| formula | space group | method | B0 [GPa] |
|---|---|---|---|
| CaZn2F6 | P-31m | r²SCAN | 84 |